DFT results

- Ni8Si in I4/mmm, #139, (411) surface: DFT (PBEsol) surface energy 2.5 J/m²
- C15 ScAl2, (110) surface: r²SCAN+rVV10 surface energy 1.7 J/m²